First-principles data

At the PBEsol ΔSCF on r2SCAN+rVV10 geometries level, a C atom (bonded to 3 H and C; one of 2 alike) of intact adsorbed acetylacetone (enol) on HfO₂(001) (monoclinic, fluorinated, bridging F: 7.6 nm⁻²) (coverage = 0.95/nm2) (remark: not checked against measurements; one of several forms of this termination; the surface is metastable, as it has a lower form) shows a C 1s BE shift relative to the free Hacac molecule (C bonded to 3 H and C), 2-atom average of 0.06 eV.
According to PBEsol ΔSCF on r2SCAN+rVV10 geometries, a C atom (bonded to H and 2 C; one of 3 alike) of intact adsorbed pyridine on α-cristobalite SiO2(101) with 4.9 F per nm² (coverage 0.61 per nm²) (remark: not checked against measurements) has a C 1s core-level shift relative to C bonded to H and 2 C in gas-phase pyridine, averaged over 3 such atoms of 0.83 eV.